Bi2Sb3P3 (No. 15) by r²SCAN+rVV10 -> net magnetic moment 0.0 μB/atom
YCr2Se4 (No. 141) by DFT-r2SCAN -> net magnetic moment 1.0 μB/atom
NdRu2O5 (No. 55) by DFT-r2SCAN (remark: 4f moments left out) -> net magnetic moment 0.4 μB/atom
Ba2CaMnSe4 (No. 11) by DFT-r2SCAN -> net magnetic moment 0.0 μB/atom
NaTa3O6 (Immm) by r²SCANh -> net magnetic moment 0.0 μB/atom
Na4Cd2Bi2O (No. 139) by r²SCAN+rVV10 -> net magnetic moment 0.0 μB/atom
MoO2 (No. 141) by r²SCAN+U -> net magnetic moment 0.7 μB/atom
K2MnH4 (Pnma) by DFT-r2SCAN -> net magnetic moment 0.0 μB/atom
CaMnGeO5 (No. 15) by DFT-r2SCAN -> net magnetic moment 0.0 μB/atom
Mo2NF3 (Amm2) by r²SCAN+U -> net magnetic moment 0.0 μB/atom
Zr4CN3 (No. 221) by DFT-r2SCAN -> net magnetic moment 0.0 μB/atom
Sc2SiTe5 (No. 10) by r²SCAN+rVV10 -> net magnetic moment 0.0 μB/atom
NiSbO(PO4) (No. 15) by r²SCAN+U+rVV10 -> net magnetic moment 0.0 μB/atom
Mg9V7O16 (C2/m) by r²SCAN+U -> net magnetic moment 0.0 μB/atom
Ti2NiB3 (No. 63) by DFT-r2SCAN -> net magnetic moment 0.0 μB/atom
TaMnSi2 (No. 71) by DFT-r2SCAN -> net magnetic moment 0.0 μB/atom